Computed values

TbCuAs2 (P4/nmm) / r2SCAN meta-GGA / formation energy from the elements -0.96 eV/atom